DFT results

optB88-vdW//rev-vdW-DF2 predicts that the reaction Ru(CH2CHCHCH2)(PhEt)* → Ru(CH2CHCHCH)(PhEt)* + H* on Ru(10-15) precovered with 5.9 O per nm² (1.69 nm² cell, PhEt: ethylbenzene) (remark: the same calculation in rev-vdW-DF2 missed its lab check on clean surfaces' barriers; the layer rearranges into a higher form than its reference, and a lower one may exist; the search may have missed a lower arrangement of the layer; it binds differently on the clean surface) has a ΔETS relative to the clean surface (gas-phase reference for both) of 1.36 eV.